First-principles data

compound  case  theory  remark  coverage-induced shift of the transition-state energy from its clean-surface value, both relative to the gas phase [eV]
reaction Rh(acac)(cod)* → Rh(CH3C(O)CHC(CH2)O)(cod)* + H* on Rh(211) precovered with 11.2 H per nm²  1.78 nm² cell, acac: acetylacetonate, cod: 1,5-cyclooctadiene  r2SCAN+rVV10//rev-vdW-DF2  the same calculation in rev-vdW-DF2 missed its lab check on clean surfaces' barriers; the clean surface was searched harder than the layer; the slab's lower magnetic state isn't used; it binds differently on the clean surface  1.41